Computed values

ωB97X-D3(BJ) gives gaseous GaMe2(tBu) (name: (tert-butyl)dimethylgallium) an energy of zero-point vibrations of 5.241 eV.
ωB97X-D3(BJ) gives gaseous SiCl(OH) (name: chloro(hydroxo)silicon) an energy of zero-point vibrations of 0.425 eV.
ωB97X-D3(BJ) predicts that gaseous GaMe2I (name: iododimethylgallium) has an energy of zero-point vibrations of 1.980 eV.
ωB97X-D3(BJ) gives gaseous Al(vinyl)2 (name: divinylaluminium) an energy of zero-point vibrations of 2.278 eV.
ωB97X-D3(BJ) predicts that gaseous LuH3⁺ (doublet, rearranged, cation of: lutetium trihydride) has an energy of zero-point vibrations of 0.511 eV.
ωB97X-D3(BJ) gives gaseous GeHMe2⁻ (singlet, anion of: hydridodimethylgermanium) an energy of zero-point vibrations of 2.118 eV.
ωB97X-D3(BJ) predicts that gaseous AlMe2(CH2Ph)⁺ (doublet, cation of: (benzyl)dimethylaluminium) has an energy of zero-point vibrations of 5.171 eV.
ωB97X-D3(BJ) gives gaseous NHSiMe3 (name: trimethylsilylaminyl radical) an energy of zero-point vibrations of 3.363 eV.
ωB97X-D3(BJ) predicts that gaseous AlCl2(OtBu) (name: (tert-butoxo)dichloroaluminium) has an energy of zero-point vibrations of 3.549 eV.
ωB97X-D3(BJ) gives gaseous SOF2⁺ (doublet, cation of: thionyl fluoride) an energy of zero-point vibrations of 0.273 eV.
ωB97X-D3(BJ) gives gaseous CHF2CN⁺ (doublet, cation of: difluoroacetonitrile) an energy of zero-point vibrations of 0.728 eV, a lowest normal-mode frequency (harmonic) of 182 cm^-1 and a max. harmonic vib. freq. of 2164 cm^-1.
ωB97X-D3(BJ) predicts that gaseous LiBr (name: lithium bromide) has an energy of zero-point vibrations of 0.036 eV and a harmonic wave number ν̃_harm of 581 cm^-1.